compound & case & theory & mean Born effective charge on Gd atoms [e] & mean Born effective charge on Hf atoms [e] & mean Born effective charge on O atoms [e] \\
\hline
P21/c monoclinic phase of HfO2 with Gd dopants at 6.25% of cation sites and charge-neutralizing O vacancies at 1.56% of sites & coherent with the (111) plane of the polar phase at +3% biaxial strain, in its own most stable orientation, one SQS supercell (Hf30Gd2O63) & r²SCAN+rVV10 & 3.94 & 5.12 & -2.56 \\